r2SCAN meta-GGA run on Ta5Ga3 [I4/mcm, No. 140], (301) facet finished: work function φ = 4.24 eV
DFT (PBEsol) run on Sr4CdTl3 [I4/mmm, No. 139], (100) facet finished: work function φ = 2.99 eV
r2SCAN meta-GGA run on MoPd3 [Pmmn, No. 59], (021) facet finished: work function φ = 4.88 eV
r2SCAN meta-GGA run on Y2AlGe3 [Pnma, No. 62], (103) facet finished: work function φ = 3.40 eV
r2SCAN meta-GGA run on TiSnS2 [R-3m, No. 166], (01-18) facet finished: work function φ = 4.58 eV
r2SCAN meta-GGA run on Ni5Ru2 [C2/c], (31-2) surface finished: work function φ = 4.80 eV
r2SCAN+rVV10 run on La3Bi2Se [P-3m1, No. 164], (10-13) facet finished: work function φ = 3.10 eV
r2SCAN meta-GGA run on Y3Zn4Si4 [Immm], (107) surface finished: work function φ = 3.97 eV
r2SCAN meta-GGA run on CrTi3Te6 [C2/m, No. 12], (001) facet finished: work function φ = 4.06 eV
r2SCAN meta-GGA run on Gd3AlO [Pm-3m, No. 221], (221) facet finished: work function φ = 3.14 eV
r2SCAN meta-GGA run on CsAg3Te3 [Pm-3n, No. 223], (111) facet finished: work function φ = 4.69 eV
r2SCAN meta-GGA run on Dy2Hg3 [P21/m, No. 11], (10-3) facet finished: work function φ = 3.83 eV
r2SCAN meta-GGA run on Hf3NbC2N2 [R-3m, No. 166], (01-15) facet finished: work function φ = 3.01 eV
r2SCAN+rVV10 run on Ba5YO6 [C2/m, No. 12], (131) facet finished: work function φ = 2.74 eV
r2SCAN meta-GGA run on Ti5TaC6 [C2/m, No. 12], (131) facet finished: work function φ = 4.17 eV
r2SCAN+rVV10 run on K3In4Bi4 [C2/m, No. 12], (001) facet finished: work function φ = 3.57 eV
r2SCAN meta-GGA run on RbPd4S2 [Cmmm], (010) surface finished: work function φ = 1.26 eV
r2SCAN meta-GGA run on ZrTiCo [Pnma, No. 62], (010) facet, spin polarization neglected finished: work function φ = 3.99 eV
r2SCAN+rVV10 run on ZrPd2 [Immm, No. 71], (001) facet finished: work function φ = 4.59 eV
r2SCAN meta-GGA run on Nb2VC2 [R-3m, No. 166], (0001) facet finished: work function φ = 4.60 eV
r2SCAN meta-GGA run on V3Re [Fm-3m, No. 225], (210) facet finished: work function φ = 4.18 eV
r2SCAN meta-GGA run on C15 ZrCo2 [Fd-3m, No. 227], (331) facet finished: work function φ = 3.91 eV
r2SCAN meta-GGA run on YRh5 [P6/mmm, No. 191], (11-22) facet finished: work function φ = 4.33 eV
r2SCAN meta-GGA run on Ti2Si [I4/mcm, No. 140], (111) facet finished: work function φ = 3.92 eV